* BaZnBO₃F (space group P6̄): r²SCAN net moment 0.0 μB/atom